Calculated properties

Within TASK, a Ga dangling bond (backed by three N) with added Cl near the interface of Al2O3 on Al0.25Ga0.75N(0001) (0.8 Å into the Al0.25Ga0.75N from interface 1, the Ga face, (0001), of Al0.25Ga0.75N against Al2O3) (remark: one site in one model; one charge is only metastable; a lower structure may be missing; the passivant also bonds to other atoms; the same calculation in HSE06 missed its lab check) is found to have an energy of the +2/+1 transition level relative to the valence-band edge of Al₀.₂₅Ga₀.₇₅N of -0.62 eV and an energy of the +2/0 transition level relative to the valence-band edge of Al₀.₂₅Ga₀.₇₅N of -0.57 eV.
Within HSE, interstitial H near the Si₃N₄/Al₀.₂₅Ga₀.₇₅N interfaces on both polar faces (1.4 Å into the amorphous Si3N4 from interface 1, the metal face, (0001), of Al0.25Ga0.75N against Si3N4, bonded to 1 N at charge +1, bonded to 1 Si at charge -1) (remark: one site in one model; one charge is only metastable; the H stays a proton, with its electrons on the stack's own atoms; this method missed its lab check) is found to have an energy of the +1/0 transition level relative to the valence-band edge of Al₀.₂₅Ga₀.₇₅N of 3.95 eV, an Ec − E(+1/0), Al₀.₂₅Ga₀.₇₅N of -0.23 eV, an ε(+1/0) − E_VBM, a-Si₃N₄ of 3.27 eV and a conduction band minimum of amorphous Si₃N₄ minus the (+1/0) charge transition level of 1.17 eV.